crystal; space group; theory; remark; electron band mass [mₑ]
TiWO5; I4mm; LDA; doubtful; 0.37